* reaction Mo(CH2CHCH2)Cp(CO)2* + O* → Mo(cyclo[CCHCHCHCH])(CH2CHCH2)(CO)2* + OH* on Mo(110) precovered with 4.6 O per nm², 1.75 nm² cell: r2SCAN+rVV10//rev-vdW-DF2 (remark: the same calculation in rev-vdW-DF2 missed its lab check on clean surfaces' barriers; the barrier may be too high, as the path starts above the reactants' lowest state) barrier height from the separately adsorbed reactants 2.23 eV